First-principles data

At the PET-OMat-S+D3(BJ) (machine-learned potential) level, Bi4Sb2Te9 (C2/m) shows a lowest q = 0 optical phonon frequency ν_opt (minus sign if imaginary) of 32.97 cm-1.

At the r²SCAN+rVV10 level, the (001) surface of Ti3CN2 (I4/mmm) (19.1 Å film) (remark: doubtful: it includes the strain energy of another functional's geometry) shows a surface formation energy of 1.60 J m-2.

According to AM05, monoclinic La4 O12 S1 Se1 (C2) (remark: doubtful: it includes the strain energy of another functional's geometry) has an alloy formation enthalpy from the C2/c parent compounds La2SO6 and La2SeO6 of 2.797 meV/atom.

At the RPBE level, a neutral Se vacancy (next to 3 Pb and 3 Sn) in PbSnZnSe3 (P3m1) (24-atom cell) shows a DOS near E_F (about ±0.4 eV) of 0.158 states/eV per atom.

At the DFT-r2SCAN level, a Si dopant on an Al site (5-fold site) in rhombohedral aluminum(III) oxide (Al2O3) (R3m) (1 in 14) shows a substitution energy of 4.92 eV.

At the DFT-PBE level, the (010) surface of GeSi2C2Sn (Cm) (6.9 Å film) shows an electron affinity (EA) of 4.44 eV.

According to DFT-PBEsol, monoclinic ordered Na0.5Li0.5Pd3 (C2/m) (under +2% of biaxial strain in the (001) plane ({101} on the underlying tetragonal axes)) has a DOS near E_F (about ±0.4 eV) of 0.995 states/eV per atom.

At the DFT-PBE level, rhombohedral Cd2 S3 Te2 Zn3 (R3m) (remark: doubtful) shows a second-order elastic constant C44 of 16.88 GPa, a ν_H of 0.351, a v_L (polycrystal) of 3.782 km s⁻¹, a transverse sound velocity v_t of the polycrystalline aggregate of 1.810 km s⁻¹ and a θ_D from elastic constants of 204.2 K.

At the DFT-PBEsol level, a Sn dopant on a Bi site in a sheet of Bi1 I2 La1 O2 (1 in 4) (remark: doubtful) shows an E_vac − E_F of 6.38 eV.

At the DFT-r2SCAN level, the (010) surface of Al3AsSb2 (Imm2) (19.1 Å film) shows a surface formation energy of 0.66 J m-2.

According to PBE+D3(BJ), an isolated sheet of monoclinic Au1 H4 Li3 O4 (Cm) (1 layer) has a height difference Δz between the highest and lowest atoms of 4.245 Å, a cell length a of 2.993 Å and a b-axis lattice constant of 6.619 Å.

At the WC level, the (11-20) surface of Na2TaNbO6 (R-3) (5.5 Å film) shows an ionisation energy of 5.73 eV.